DFT results

Crystal  Symmetry  System  Method  RPBE molecular adsorption energy of CO [eV]
Mn2Co2GeSi  P21/m  (101) surface  RPBE  -1.89
tetragonal WGe2  I4/mmm, No. 139  (001) face  RPBE  -0.49
orthorhombic WRe5Ga6Si6  Pmm2, No. 25  (001) face  RPBE  -0.27